Calculated properties

A Si monovacancy next to the H interstitial in zircon-type hafnium(IV) silicate (charge -3, atom: O with 1 H at 0.98 Å and 2 Hf at 2.04 to 2.16 Å, 1.0 Å from the defect) was studied in HSE06 ΔSCF on r2SCAN geometries (remark: such values missed their lab check), where its core-level O 1s binding-energy shift (relative to the perfect crystal) equals -1.22 eV.
An O atom (neighbours Zn at 1.94 Å (which has 4 O), In at 2.08 Å (5 O), In at 2.13 Å (5 O); 2.63 Å from the defect) at an O vacancy holding two H (charge 0; as two H on metals; the missing O was bonded to 4 In; nearest metals In at 1.9 Å, In at 2.2 Å, In at 2.4 Å, In at 2.4 Å and Ga at 3.4 Å) in amorphous multicomponent oxide with In, Ga and Zn cations in a mole ratio of 3:1:2 was studied in r2SCAN ΔSCF (remark: not checked against measurements; a learned potential made the glass), where its core-level O 1s binding-energy shift (relative to its element's mean in the defect-free film) equals -0.64 eV.
Within LAK ΔSCF on r2SCAN geometries, an O atom (neighbours Zn at 1.91 Å (which has 4 O), Zn at 1.95 Å (3 O), Zn at 2.05 Å (4 O), In at 2.23 Å (5 O); 2.68 Å from the defect) at an O vacancy (charge 0; the missing O was bonded to 2 In, 1 Ga and 1 Zn; nearest metals Ga at 1.6 Å, In at 1.9 Å, Zn at 2.0 Å, In at 2.3 Å and In at 3.6 Å) in a-InGaZnO4 (cooling rate 270 K/ps) (remark: not checked against measurements; a learned potential made the glass) is found to have a core-level O 1s binding-energy shift (relative to its element's mean in the defect-free film) of 0.32 eV.
An O atom (bonded to 1 W at 1.97 Å and 2 Hf at 2.02 to 2.07 Å; 2.0 Å into the monoclinic HfO2(010) from the electrode's outer plane) in a stack of monoclinic HfO2(010) between W(110) electrodes was studied in r2SCAN ΔSCF (remark: atoms' shifts narrowly missed their lab check; one small model of the interface; the shift's zero is unsure by a few tenths of an eV), where its core-level O 1s binding-energy shift (relative to the mean line 3 to 5.5 Å from the metal in the monoclinic HfO2(010)) equals -0.44 eV.